DFT results

formula; symmetry; functional; mean distance from Ge to its 4 nearest neighbours [Å]
SnGeSi2O8; P1; GGA-PBE; 1.773